At the GGA-PBEsol level, YGa3Cu4O8 (yttrium gallium copper oxide) (C2/m) shows an YCuO2–GaCuO2 mixing energy (P63/mmc endmembers as reference) of 80.97 meV per atom. According to LDA+U, YGaCu2O4 (yttrium gallium copper oxide) (Imm2) (remark: doubtful: it includes the strain energy of another functional's geometry) has an YCuO2–GaCuO2 mixing energy (P63/mmc endmembers as reference) of 94.97 meV per atom.